Calculated properties

Calculations on the reaction C6H12BO3* + H* → C6H13BO3 at a full inhibitor layer of pinacolborane (bound by HBpin + H* → BC6H12O2* + H2; 2.8 per nm²) on amorphous SiO2 with 4.1 OH per nm² (1.45 nm² cell) with transition-state theory on r2SCAN+rVV10 (remark: this method missed its lab check on layers' densities and losses; one patch of a glass that a learned potential made; the loss may only thin the layer; the reference surface relaxed to a lower form; the slab has a lower form) yield a log10(net TOF / s⁻¹) at 150 °C, without competing reactions of -8.3, a log10(net TOF / s⁻¹) at 250 °C, without competing reactions of -4.3, a log10(net TOF / s⁻¹) at 350 °C, without competing reactions of -1.6 and a log10(net TOF / s⁻¹) at 450 °C, without competing reactions of 0.3.

With r2SCAN+rVV10//rev-vdW-DF2, we obtain for the reaction Cu(cyclo[CH2CH2CHCHCH2CHCHCH])* → Cu* + cyclo[CH2CH2CHCHCH2CHCHCH]* on Al-terminated θ-CuAl2(001) (remark: the same calculation in rev-vdW-DF2 missed its lab check; the saddle has no imaginary mode on a rigid slab; the surface itself rearranges) a forward activation barrier from the adsorbed reactant of 0.58 eV.

With DFT-PBEsol, we obtain for monoclinic (P21/c) ZrO2 with Cd on 6.25% of the cation sites and compensating vacancies on 3.12% of the O sites (stress-free, one quasi-random Zr30Cd2O62 cell) (remark: not checked against measurements) a min(a_pc, b_pc, c_pc) of 5.149 Å, an intermediate pseudo-cubic cell parameter of 5.192 Å and a longest cell edge in the pseudocubic setting of 5.321 Å.

With DFT-HSE06, we obtain for an O vacancy near the interface of amorphous HfO2 on amorphous InGa3Zn2O8 (1.4 Å into the amorphous InGa3Zn2O8 from interface 1, at a site bonded to 2 Ga + 1 Hf) (remark: one site in one model; one charge is only metastable; the glass itself may hold the carrier; includes a wider rearrangement of the stack; not converged with the cell's size; a lower structure may be missing; this method missed its lab check) a +2/0 CTL referenced to the VBM of amorphous InGa3Zn2O8 of 3.16 eV, a depth of the (+2/0) defect level below the conduction band edge of amorphous InGa3Zn2O8 of -0.30 eV, a +2/0 CTL referenced to the VBM of amorphous HfO2 of 2.64 eV and a depth of the (+2/0) defect level below the conduction band edge of amorphous HfO2 of 2.92 eV.

Calculations on the gas-phase silylation IrCp(CO)2 + SiH4 → Ir(SiH3)(CO)2 + CpH with transition-state theory with Eckart tunneling on PW6B95-D3(BJ)//ωB97X-D3(BJ) (remark: not checked against measurements; a lower saddle may exist) yield a log10(k_∞/cm³ molecule⁻¹ s⁻¹) at 100 °C of -31.7, a log10(k_∞/cm³ molecule⁻¹ s⁻¹) at 200 °C of -27.8, a log10(k_∞/cm³ molecule⁻¹ s⁻¹) at 300 °C of -25.3 and a log10(k_∞/cm³ molecule⁻¹ s⁻¹) at 400 °C of -23.5.

Calculations on the gas-phase reaction NbCl4(NH2) → NbCl4 + NH2 with CCSD(T)//PBE0-D3(BJ) (remark: not checked against measurements) yield a bond strength as the dissociation enthalpy at T = 298 K of 281.6 kJ mol⁻¹.

With DFT-r2SCAN, we obtain for a Ga atom (bonded to 4 O at 1.82 to 1.90 Å) in amorphous multicomponent oxide with In, Ga and Zn cations in a mole ratio of 2:1:2 (quenched structure 1, no defects) (remark: such values missed their lab check; a learned potential made the glass) a ⁷¹Ga quadrupole coupling C_Q (eQV_zz/h) of 17.8 MHz and a quadrupole asymmetry parameter η of 0.68.

With r2SCAN+rVV10, we obtain for one Ne atom + pristine 1L-MoS2 (1H phase, no substrate) (in its well within the opening) a perpendicular distance to the sheet mid-plane of 0.02 Å, a partial charge on Ne (Bader) of -0.10 e, a minimum interatomic distance d_min between guest neon and the sheet's molybdenum of 2.11 Å, a guest-induced pore widening (mean lateral shift of the nearest atoms away from the guest) of 0.27 Å, a maximum displacement d_max of any atom in the sheet of 0.27 Å and a total spin moment M_s of 0.00 μB.

Calculations on a single Cu adatom on a 1-ML pseudomorphic Co overlayer on Ru(0001) with RPBE (remark: not checked against measurements; the program warned about an electronic state; the added element's arrangement is assumed) yield a minimum activation energy for surface diffusion by hopping of 0.078 eV.

Calculations on the gas-phase dissociation AlCl3(AsH3)⁺ (in loosely held pieces) → AlCl2(AsH3)⁺ + Cl with ωB97M-V//ωB97X-D3(BJ) (remark: not checked against measurements; DFT may falsely share the charge between the ion's pieces) yield a dissociation energy at 0 K of 1.75 eV.

Calculations on Mg incorporated on the As sublattice (MgAs) in α-arsenic triselenide (occupying 4e with 3 Se neighbours at an average 2.42 Å) with G0W0@r2SCAN + r2SCAN+rVV10 relaxation energies (remark: a charge may not be stable; not converged with the cell's size; not checked against measurements) yield an ε(3+/1+) − E_v of 0.14 eV.

Calculations on a-In-Zn-O (In:Zn = 1:1) containing an O_i defect (E_F = E_c, μ = ½E(O2), O_a–O_b peroxo species when q = 0, r(O_a–Zn) = 2.12 Å, r(O_a–In) = 2.19 Å, r(O_b–In) = 2.25, 2.34, 2.55 Å) with HISS (remark: a learned potential made the glass; not checked against measurements, and a related check on crystals missed; one site in one model) yield a formation energy of the defect in the 0 charge state of 0.60 eV.

Calculations on the Co–Ni pair (neutral atoms, isolated) (lowest-lying state found, measured from the free-atom dissociation limit) with scalar-relativistic PBE0 (remark: not checked against measurements) yield a V(r = 2 Å) of -1.176 eV.

Calculations on B-doped wurtzite Al0.67Sc0.33N with B on 8.33% of cation sites ((0001) film, -2% biaxial strain, one Al28Sc16B4N48 SQS, single-domain) with r2SCAN+rVV10 (remark: not checked against measurements) yield a piezoelectric coefficient e33 of 1.58 C/m2, a piezoelectric coefficient e31 of -0.76 C/m2, a piezoelectric coefficient e15 of -0.41 C/m2 and an effective piezoelectric stress coefficient e31,f of a clamped film of -1.64 C/m2.

With transition-state theory on r2SCAN+rVV10, we obtain for HfCl4 adsorbed on a full inhibitor layer of 3-hexyne (bound by hexyne → C6H9* + ½ H2; 2.8 per nm²), less one molecule per cell, on clean (100)-oriented TiN surface (1.78 nm² slab cell, gas phase at 10 Pa) (remark: not checked against measurements; its electronic state is in doubt; with estimated vibrations) a lg θ_eq for molecular adsorption at 250 °C, with no reactions considered of 0.0.

With rev-vdW-DF2, we obtain for Ni in place of one Si atom in the top plane of the Si-terminated tetragonal MoSi2(112) surface (Ni relaxes off the site) a height of Ni relative to the top atomic plane of the clean surface of -0.27 Å, an off-centre displacement of the nickel atom of 1.04 Å, a nearest-neighbor Ni–Si distance of 2.21 Å, a nearest-neighbor Ni–Mo distance of 2.55 Å, a QTAIM charge of Ni of -0.47 e and a largest atomic displacement in the host lattice of 0.61 Å.